optB86b-vdW run on (110) RuIrO4 surface (space group I4_1md, tetragonal), film 8.9 angstroms in thickness finished: work function = 6.0 eV
PET-OMat-S (machine-learned potential) run on (100) UCuAs2 surface (space group P4/nmm, tetragonal), film 5.9 angstroms in thickness finished: surface energy = 1.2 J/m²
HSE03 run on Sc2SeS (space group P6_3/mmc, hexagonal), Cl_Se center, 1 out of 8 finished: density of states within about 0.4 eV of the Fermi level = 0.357 states/eV per atom
rev-vdW-DF2 run on ZrTeS4 (space group Pmn21), Br substituting for S (site 1 of 4), 1 in 16 finished: lattice constant a = 3.725 Å, lattice constant b = 6.603 Å, lattice constant c = 11.78 Å, mean distance from the doped site to its 3 nearest neighbours = 2.859 Å, change in volume per atom = 1.404 %
r2SCAN meta-GGA run on Hg3Zn5Te8 (space group Cm, monoclinic), Cu_Zn center (site 3 of 4), 1 out of 10 finished: lattice constant a = 15.36 Å, lattice constant b = 8.798 Å, lattice constant c = 7.711 Å, mean distance from the doped site to its 4 nearest neighbours = 2.565 Å, change in volume per atom = -1.033 %
r2SCAN+D3(BJ)-ATM run on WMo2ReSe8 (space group Pm, monoclinic), two-dimensional crystal, 1L nanosheet finished: work function = 3.9 eV
BEEF-vdW run on ScNiSn, (100) slab, approximately 10 Å thick finished: work function = 4.4 eV
N12 run on (010) CaMgNi2In4 surface (space group Amm2, orthorhombic), film 10.5 angstroms in thickness (remark: doubtful) finished: density of states within about 0.2 eV of the Fermi level = 0.526 states/eV per atom
MEAM (force field) run on (10-11) Co4Pd surface (space group R-3m, rhombohedral), film 6.6 angstroms in thickness finished: surface energy = 2.1 J/m²
HSE06 hybrid DFT run on (100) LuPb2 surface (space group I4/mmm, tetragonal), film 7.7 angstroms in thickness (remark: doubtful: it includes the strain energy of another functional's geometry) finished: surface energy = 0.8 J/m²
DFT-LDA run on ScTiCo2 (space group Fm-3m), (110) surface, 8.5 Å film finished: work function = 3.6 eV
HISS run on (010) GaAlPSb surface (space group Cm, monoclinic), film 6.1 angstroms in thickness finished: calculated smallest direct gap = 1.559 eV
HSE06 hybrid DFT run on RbNaTa2O6 (space group P4/mmm), Cs substituting for Rb, 1 in 4 finished: calculated widest gap near the Fermi level = 3.488 eV, calculated gap between filled and empty levels = 3.488 eV
MS-PBEl run on (010) LiSnBr3 surface (space group P2_1/m, monoclinic), film 4.3 angstroms in thickness finished: electron affinity = 2.7 eV
PET-MAD-S 1.6 (machine-learned potential) run on La3Au8Al3 (space group P-1, triclinic), neutral V_Au center (site 1 of 4), 28-atom supercell, elemental reference states finished: defect formation energy = 1.0 eV
GGA-PBEsol run on MgSiPAs (space group Cc), (010) surface, 12.4 Å film finished: electron affinity = 4.3 eV
HSE06 hybrid DFT run on Pd5Au2Te (space group C2/m), Ag substituting for Pd (next to 8 Pd and 4 Te), 1 in 20 finished: density of states within about 0.4 eV of the Fermi level = 0.405 states/eV per atom
DFT-LDA run on Cu2Ti3CrS8 (space group R-3m, rhombohedral), N_S center (next to 1 Cu and 3 Ti), 1 out of 16 (remark: not the ground state; doubtful: it includes the strain energy of another functional's geometry) finished: substitution energy = 0.0 eV
r2SCAN meta-GGA run on Hf3NbCN2 (space group I4mm, tetragonal), W_Hf center (4-fold site), 1 out of 15 finished: density of states within about 0.4 eV of the Fermi level = 0.383 states/eV per atom
r2SCAN meta-GGA run on Ba2Pt6GeAs (space group R-3m, rhombohedral), Pb_As center, 1 out of 4 finished: density of states within about 0.4 eV of the Fermi level = 0.365 states/eV per atom
r2SCAN meta-GGA run on Na3Ba2CaSb2Bi (space group Amm2, orthorhombic) finished: hole mass (harmonic mean over directions) = 0.332 m_e, energy of mixing from Na3Ba3Sb2Bi and Na3Ca3Sb2Bi in the P-62m structure = 4.090 meV/atom
DFT-LDA run on In4AlP5 (space group I-4m2, tetragonal) finished: hole mass (harmonic mean over directions) = 0.183 m_e, shear modulus (Hill average) = 35.69 GPa, Young's modulus (Hill average) = 92.08 GPa, elastic constant C11 = 129.1 GPa, elastic constant C12 = 33.67 GPa
SCAN+rVV10 run on gadolinium monophosphide (GdP) (space group Fm-3m, cubic) finished: density of states within about 0.2 eV of the Fermi level = 0.072 states/eV per atom, spin polarisation near the Fermi level = 76.68 %, largest spin moment on one atom = 6.879 μB
PET-OMat-S (machine-learned potential) run on (110) HfFeIrGa surface (space group F-43m, cubic), film 6.5 angstroms in thickness finished: surface energy = 1.9 J/m²
r2SCAN meta-GGA run on Pb6SnPTe6 (space group P1, triclinic), pair in the close arrangement finished: lattice constant a = 10.20 Å, lattice constant b = 10.34 Å, lattice constant c = 10.47 Å, shortest distance between the two P atoms = 4.333 Å
r2SCAN+D3(BJ) run on monoclinic tantalum(IV) telluride (space group C2/m, monoclinic), I_Te center (site 2 of 3), 1 out of 18 (remark: doubtful: the cells may differ in a second way, such as a distortion that only some of them made, so their differences needn't come from the stated change) finished: substitution energy = -0.3 eV
DFT-LDA run on TiCu2 (space group Cmcm, orthorhombic) finished: calculated band gap = 0.0 eV
r2SCAN+D3(BJ)-ATM run on Hf3Zr2SSe9 (space group P3m1), neutral Zr vacancy (site 2 of 2), 45-atom cell (remark: doubtful: the moment doesn't fit the electron count, so bands are partly filled on this k-mesh) finished: net spin moment of the cell = 2.982 μB, largest spin moment on one atom = 0.382 μB
BEEF-vdW run on (101) Sc5Co4Pd surface (space group P4/mmm, tetragonal), film 9.1 angstroms in thickness finished: work function = 3.7 eV
r2SCAN meta-GGA run on (110) CrFeSb4 surface (space group P2/m, monoclinic), film 5.5 angstroms in thickness finished: work function = 4.1 eV
GGA-PBEsol run on Al2AsSb (space group Amm2), (110) surface, 7.7 Å film finished: surface energy = 0.4 J/m²
r2SCAN+SOC run on Nb8RuAl3C4 (space group Imm2, orthorhombic), neutral V_C center (site 2 of 2), 32 atoms per supercell finished: density of states within about 0.4 eV of the Fermi level = 0.477 states/eV per atom